First-principles data

| formula | system | theory | remark | solution energy (taking up monoclinic NbON and giving off monoclinic ZrO2) [eV per Nb] | change on doping in the vacuum-level step (face near the dopants minus far face) [eV] |
|---|---|---|---|---|---|
| freestanding (100)-oriented ZrO2 thin film 6 cation layers thick, cut from the ferroelectric orthorhombic Pca2_1 phase | c-polar, 1×2 surface cell (51 Å²), clean faces, 1 Nb_Zr + 1 N_O, both at the second cation layer | LDA on r2SCAN+rVV10 geometries | not checked against measurements | 0.504 | -0.14 |